Task: estimate the LAK on r²SCAN geometries result for an In atom (neighbours O at 2.07, 2.15, 2.19, 2.20, 2.32 and 2.45 Å; nearest metal Ga at 3.00 Å; 4.17 Å from the defect) at an O vacancy (charge +1; the missing O was bonded to 1 In and 3 Ga; nearest metals Ga at 2.1 Å, In at 2.1 Å, Ga at 2.2 Å, Ga at 2.4 Å and Ga at 3.2 Å) in amorphous ternary oxide containing indium and gallium in a mole ratio of 1 to 2 (remark: a learned potential made the glass; it may ionize in a larger cell; this form is never the stable one in HSE06).
Answer: atomic s spin population ρs in the PAW sphere 0.003 electrons, p-electron spin moment of the atom within its PAW sphere 0.001 electrons and d component of the site-projected spin magnetisation (PAW sphere) 0.000 electrons

Task: estimate the r²SCAN on r²SCAN+rVV10 cells result for amorphous Zr2Al2O7 (remark: a learned potential made the glass).
Answer: static dielectric constant 15.85 and electronic dielectric constant 3.91

Task: estimate the HSE06 result for Fe_{Si} in diamond cubic elemental silicon (charge +1, spin 3/2, about Cs symmetry, nucleus: Si with 3 Si at 2.32 to 2.37 Å and 1 Fe at 2.39 Å, 2.39 Å from the atom with the most spin, mean of 2 alike) (remark: not fully relaxed; may be spin-contaminated; not a gapped ground state in this method; sensitive to the k-mesh; rough, as it's sensitive to the k-mesh; the isotropic part lacks core polarization).
Answer: Si-29 contact hyperfine constant 35.1 MHz and ²⁹Si anisotropic HFCC A_aniso (A∥ = A_iso + 2A_aniso) 7.27 MHz

Task: estimate the ωB97M-V//ωB97X-D3(BJ) result for gaseous InMe2(OPh) (name: dimethyl(phenoxo)indium) (remark: not checked against measurements).
Answer: first vertical ionization energy 7.65 eV, ionization energy (adiabatic) 7.12 eV, electron affinity E(optimized neutral) − E(optimized anion) 0.91 eV and vertical photodetachment energy of the anion 1.89 eV

Task: estimate the HSE06 result for F on O's site in HfO2 (Pca21) (charge 0, spin 1/2, on the O site with 3 Hf at a mean 2.10 Å, about C1 symmetry, nucleus: Hf with 7 O at 2.07 to 2.19 Å, 3.3 Å from the atom with the most spin) (remark: hardly checked against measurements for such a metal; this charge is never the stable one; the electron may be partly the host's own; the orbital term is left out, and may be large; the isotropic part lacks core polarization).
Answer: smallest-magnitude principal value of the ¹⁷⁷Hf hyperfine tensor -5.74 MHz, ¹⁷⁷Hf A-tensor eigenvalue of intermediate magnitude -11.7 MHz and ¹⁷⁷Hf A-tensor eigenvalue of largest magnitude -12.7 MHz

Q: What does rev-vdW-DF2 give for an isolated F atom adsorbed on the bare Ta termination of θ-TaN(0001) (remark: the same calculation in r2SCAN+rVV10 missed its lab check on barriers)?
A: The adatom migration barrier for hopping in the most favourable direction is 0.447 eV.

Q: What does r²SCAN with HSE06 band edges give for Sb_{Al} in alpha-aluminum(III) oxide (R-3c, #167) (remark: a further charge may be stable)?
A: The maximum stable charge state, q_max is 2 e.

Q: What does DD-PBE0 + transition-state theory with r²SCAN prefactors give for O-site vacancy in the amorphous phase of InGaZnO4 (sample #5, 168 atoms) (remark: a learned potential made the glass; not checked against measurements; corrected for the glass's own relaxation)?
A: The log10 of the effective defect diffusivity in cm²/s at 100 °C, Fermi level at the conduction band minimum, including trapping at charge 0 is -23.0, the log10 of the effective defect diffusivity in cm²/s at 200 °C, Fermi level at the conduction band minimum, including trapping at charge 0 is -18.3, the log10 of the effective defect diffusivity in cm²/s at 300 °C, Fermi level at the conduction band minimum, including trapping at charge 0 is -15.2 and the log10 of the effective defect diffusivity in cm²/s at 400 °C, Fermi level at the conduction band minimum, including trapping at charge 0 is -13.0.